{"formula": "NiSnO2(OH)2", "sg": "Fdd2", "xc": "r2SCAN+U", "formation energy per atom [eV atom⁻¹]": -1.49}
{"formula": "Sc2Mg3Ni4Al7", "sg": "Cm", "xc": "DFT-r2SCAN", "theoretical density [g/cm^3]": 3.80, "E_hull (compound itself excluded from the hull) [meV per atom]": 67, "cohesive energy Ec [eV atom⁻¹]": 4.04, "N(EF) [per eV per atom]": 0.43}
{"formula": "KAgSe", "sg": "P4/nmm", "xc": "DFT-r2SCAN", "theoretical density [g/cm^3]": 4.81, "E_hull (compound itself excluded from the hull) [meV per atom]": 19, "cohesive energy Ec [eV atom⁻¹]": 2.89, "measured": "density = 4.84 g/cm³ (PbFCl type, X-ray density, X-ray diffraction)"}
{"formula": "KTiF5", "sg": "C2221", "xc": "DFT-PBE", "calculated lowest direct bandgap [eV]": 4.58}
{"formula": "SrCaCu", "sg": "Cmcm", "xc": "DFT-r2SCAN", "magnetization M [Bohr magnetons per atom]": 0.00}
{"formula": "Mn3Fe4Co", "sg": "P4/nmm", "xc": "DFT-r2SCAN", "formation energy per atom [eV atom⁻¹]": -0.05}
{"formula": "NaTl2In", "sg": "Fm-3m", "xc": "DFT-r2SCAN", "volume [Å^3/atom]": 27.0}
{"formula": "Mg2Cd2TeS3", "sg": "P-4m2", "xc": "r2SCAN+rVV10", "volume [Å^3/atom]": 25.8}